With HSE06, we obtain for Ti on Hf's site next to Y on Hf's site in monoclinic HfO2 (P21/c) (charge 0, spin 1/2, about C1 symmetry, nucleus: O with 3 Hf at 2.16 to 2.19 Å and 1 O at 2.26 Å, with the most spin) (remark: a lower, rearranged state exists) an isotropic hyperfine interaction with the oxygen-17 nucleus of -57.2 MHz, an anisotropic part b of the ¹⁷O hyperfine interaction (A∥ = a_iso + 2b) of -105 MHz, a ¹⁷O quadrupolar coupling constant CQ of -10.7 MHz, a quadrupolar asymmetry parameter ηQ of 0.11, an integrated spin magnetization in the atom's Voronoi volume of 0.659 electrons and a s-orbital spin population in the atom's PAW sphere of 0.012 electrons. With HSE06-D3(BJ)//r2SCAN+rVV10, we obtain for the etch step (*F)(*SbH)GaF2 → the surface without it + GaF3(g) (GaF3 leaving; once the site has reacted with 3 HF) on bare GaSb(110) (1.58 nm² cell) (remark: not checked against measurements) a ΔEr for forming the separated products of 1.68 eV.